Computed values

We ran HSE06 on a thallium substitutional on aluminum in CaZn4Al2 (I4/mmm, tetragonal) (1/8 substitution) and found that its DOS near EF (about ±0.4 eV) is 0.339 states/eV per atom.
When Ti6IrCu (Pm-3, cubic) is calculated with SCAN+rVV10, the DOS near EF (about ±0.4 eV) is 1.266 states/eV per atom.